Calculated properties

The Al-O pair (Al on Mo's site and interstitial O) in Mo (space group Im-3m) (108-site supercell, 1.77 Å apart, sharing no host neighbours, O beside 5 Mo) was studied in DFT-r2SCAN, where its minimum O-Mo distance equals 1.99 Å.